First-principles data

Task: estimate the ωB97M-V//ωB97X-D3(BJ) result for the gas-phase dissociation BCl2(NEt2)⁺ → BCl(NEt2) + Cl⁺ (remark: not checked against measurements).
Answer: dissociation energy at 0 K 9.37 eV

Q: What does r2SCAN (VASP) give for Sb substituting for P at the (111) coherent twin boundary in boron phosphide [F-43m] (rotation-type twin, total supercell charge 0) (remark: not checked against measurements)?
A: The segregation energy (on the site nearest the fault plane, negative if bound) is -0.127 eV and the change in the fault energy per 1% of sites (of the P sites, estimated for a dilute random solution) is -0.6 mJ/m².

Q: What does scalar-relativistic ωB97M-V give for an isolated system of one neutral manganese atom and one neutral bromine atom (lowest-energy state found, with respect to the isolated atoms) (remark: not checked against measurements)?
A: The interaction energy (1.2 Å apart) is 45.96 eV, the interaction energy (1.3 Å apart) is 29.00 eV, the interaction energy (1.4 Å apart) is 17.97 eV, the interaction energy (1.5 Å apart) is 10.66 eV, the interaction energy (1.6 Å apart) is 5.789 eV and the interaction energy (1.8 Å apart) is 0.452 eV.

Q: What does r2SCAN+rVV10 give for wurtzite AlN with O on 12.5% of the anion sites and compensating vacancies on 4.17% of the cation sites (stress-free, Al46N42O6 cell)?
A: The effective coordination number of Al is 4.0, the mean bond length of Al is 1.876 Å, the effective coordination number of N is 4.0, the mean bond length of N is 1.885 Å, the effective coordination number of O is 2.8 and the mean bond length of O is 1.802 Å.